Simulation summary

With RPBE on rescaled r²SCAN geometries, we obtain for the Ti-N pair (Ti on Rh's site and interstitial N) in Rh (Fm-3m) (108-site supercell, pair separation 4.26 Å, 1 common host neighbor, N coordinated by 6 Rh) (remark: not checked against measurements; the interaction reaches far, so further shells and periodic images may matter) a binding energy (positive for attraction) of 0.077 eV.
With rev-vdW-DF2 on r²SCAN+rVV10 geometries, we obtain for single Cr atom on freestanding 1T-SnS2 monolayer with two S vacancies at nearest sites on opposite faces (remark: the same calculation in r2SCAN+rVV10 missed its lab check; a lower state that displaces an atom of the sheet isn't counted) an Eb at the lowest-energy site, relative to the free atom (positive = bound) of 3.70 eV and a relative energy of the deepest site (zero: adatom on pristine sheet) of -0.10 eV.
With RPBE on rescaled r²SCAN geometries, we obtain for the Cu-F pair (Cu on Ru's site and F off-centre on a vacant Ru site) in Ru (P6_3/mmc) (96-site supercell, pair separation 3.19 Å, lattice-site separation 2.65 Å, no common host neighbors, F coordinated by 3 Ru) (remark: the same calculation in r2SCAN missed its lab check on indium's pairs in Cu and Ag; may include binding to the vacancy beside F) a binding energy (positive for attraction) of 0.252 eV.
Calculations on the Ti-C pair (Ti on Al's site and interstitial C) in RuAl (Pm-3m) (CsCl-type structure, 108-site supercell, separation 4.52 Å, 1 shared host neighbour, C with 2 Al and 4 Ru neighbours) with RPBE on rescaled r²SCAN geometries (remark: not checked against measurements) yield a binding energy (positive for attraction) of -0.023 eV.
Calculations on the Ru-F pair (Ru on Al's site and F off-centre on a vacant Al site) in Al (Fm-3m) (108-site supercell, 3.37 Å apart, on lattice sites 3.99 Å apart, sharing 2 host neighbours, F beside 3 Al) with RPBE on rescaled r²SCAN geometries (remark: the same calculation in r2SCAN missed its lab check on indium's pairs in Cu and Ag; may include binding to the vacancy beside F; may not be converged with the k-mesh) yield a binding energy (positive for attraction) of 0.100 eV.
Calculations on the Mg-N pair (Mg on Mo's site and interstitial N) in Mo (Im-3m) (cell with 108 lattice sites, defect–defect distance 1.91 Å, 4 bridging host atoms, N 5-fold coordinated to Mo) with RPBE on rescaled r²SCAN geometries (remark: not checked against measurements; the interaction reaches far, so further shells and periodic images may matter) yield a binding energy (positive for attraction) of 0.550 eV.
Calculations on single In atom on freestanding 1T-SnS2 monolayer with two S vacancies at nearest sites on opposite faces with HSE06+rVV10 on r²SCAN+rVV10 geometries (remark: the same calculation in r2SCAN+rVV10 missed its lab check; a lower state that displaces an atom of the sheet isn't counted) yield an Eb at the lowest-energy site, relative to the free atom (positive = bound) of 2.34 eV and a relative energy of the deepest site (zero: adatom on pristine sheet) of -0.12 eV.
With RPBE on rescaled r²SCAN geometries, we obtain for the Mn-P pair (Mn on Cu's site and P on Cu's site) in Cu (Fm-3m) (108-site supercell, pair separation 2.56 Å, lattice-site separation 2.53 Å, 4 common host neighbors) (remark: the same calculation in r2SCAN missed its lab check on indium's pairs in Cu and Ag) a binding energy (positive for attraction) of 0.104 eV.
Calculations on the C-H pair (interstitial C and interstitial H) in Co (Fm-3m) (108-site supercell, 4.31 Å apart, sharing no host neighbours, C beside 6 Co, H beside 6 Co) with PBEsol on rescaled r²SCAN geometries (remark: not checked against measurements) yield a binding energy (positive for attraction) of -0.010 eV.
Calculations on the H-O pair (interstitial H and O off-centre on a vacant Ni site) in NiSi (Pnma) (MnP prototype, 96-site cell, d = 2.32 Å, non-overlapping host neighbour shells, H neighbours: 1 Ni + 1 Si, O neighbours: 3 Si) with RPBE on rescaled r²SCAN geometries (remark: not checked against measurements; may include binding to the vacancy beside O) yield a binding energy (positive for attraction) of 0.379 eV.
With HSE06+rVV10 on r²SCAN+rVV10 geometries, we obtain for Sr/1H-MoS2 free-standing monolayer with a four-S vacancy cluster made of two adjacent empty columns (one Sr atom) (remark: the same calculation in r2SCAN+rVV10 missed its lab check; a lower state that displaces an atom of the sheet isn't counted) an Eb at the lowest-energy site, relative to the free atom (positive = bound) of 4.60 eV and a relative energy of the deepest site (zero: adatom on pristine sheet) of -3.02 eV.
With rev-vdW-DF2 on r²SCAN+rVV10 geometries, we obtain for single S atom on free-standing 1L h-BN with a 21.8° 5–7 tilt grain boundary and B–B bonds (relaxed defect with distinct sides, one designated upper) (remark: barely checked against measurements; a lower site may be missing) an Eb (most stable site, vs. free atom, positive when bound) of 3.60 eV and a change in adsorption energy from the pristine sheet to the deepest site, negative if more strongly bound of -2.63 eV.
Calculations on single Re atom on freestanding 1T-ZrS2 monolayer with two S vacancies at nearest sites on opposite faces with HSE06+rVV10 on r²SCAN+rVV10 geometries (remark: the same calculation in r2SCAN+rVV10 missed its lab check; includes a lasting relaxation of the sheet; the empty opening is metastable) yield an Eb at the lowest-energy site, relative to the free atom (positive = bound) of 5.38 eV, a relative energy of the permeation transition state (reference: isolated atom) of -3.89 eV, a relative energy of the deepest site (zero: adatom on pristine sheet) of -1.35 eV and an energy relative to an adatom on the pristine sheet at the transition state for passing through of 0.13 eV.
With r²SCAN, we obtain for the Ru-O pair (Ru on Ni's site and O off-centre on a vacant Ni site) in NiAl (Pm-3m) (CsCl-type structure, 108-site supercell, pair separation 4.91 Å, lattice-site separation 4.05 Å, no shared host neighbors, O coordinated by 4 Al and 1 Ni) (remark: not checked against measurements; may include binding to the vacancy beside O) a binding energy (positive for attraction) of 0.049 eV.
Calculations on one N atom on free-standing graphene with a six-atom hole (one ring) with RPBE-D3(0) on r²SCAN+rVV10 geometries (remark: barely checked against measurements) yield an Eb (most stable site, vs. free atom, positive when bound) of 7.28 eV, an adsorption energy vs ½ N2 at the lowest-energy site of -2.25 eV and a change in adsorption energy from the pristine sheet to the deepest site, negative if more strongly bound of -6.63 eV.
Calculations on one Ca atom on free-standing monolayer 1H-WS2 with two neighbouring S vacancies in the upper face with r²SCAN+rVV10 (remark: this method missed its lab check; at its deepest site the atom has taken the place of one S, which it pushed off) yield an Eb at the lowest-energy site, relative to the free atom (positive = bound) of 3.98 eV, an energy at the most stable site relative to bulk Ca of -1.74 eV and a relative energy of the deepest site (zero: adatom on pristine sheet) of -2.76 eV.
With rev-vdW-DF2 on r²SCAN+rVV10 geometries, we obtain for Re adatom on a free-standing 1H-MoSe2 monolayer containing a single top-layer Se vacancy (remark: the same calculation in r2SCAN+rVV10 missed its lab check) an Eb at the lowest-energy site, relative to the free atom (positive = bound) of 4.83 eV and a relative energy of the deepest site (zero: adatom on pristine sheet) of -3.43 eV.
With RPBE on r²SCAN+rVV10 geometries, we obtain for one Sc atom on defect-free freestanding single-layer InSe (remark: the same calculation in r2SCAN+rVV10 missed its lab check; a lower state that displaces an atom of the sheet isn't counted) an Eb at the lowest-energy site, relative to the free atom (positive = bound) of 2.74 eV.
With rev-vdW-DF2 on r²SCAN+rVV10 geometries, we obtain for one Zr atom on free-standing monolayer 1H-MoTe2 with one Mo vacancy (remark: the same calculation in r2SCAN+rVV10 missed its lab check) an Eb at the lowest-energy site, relative to the free atom (positive = bound) of 10.98 eV, a relative energy of the permeation transition state (reference: isolated atom) of -4.53 eV, a relative energy of the deepest site (zero: adatom on pristine sheet) of -8.59 eV and an energy relative to an adatom on the pristine sheet at the transition state for passing through of -2.14 eV.
With HSE06+rVV10 on r²SCAN+rVV10 geometries, we obtain for one Sr atom on defect-free freestanding single-layer GaSe (remark: the same calculation in r2SCAN+rVV10 missed its lab check) an Eb at the lowest-energy site, relative to the free atom (positive = bound) of 1.55 eV and a relative energy of the permeation transition state (reference: isolated atom) of 0.52 eV.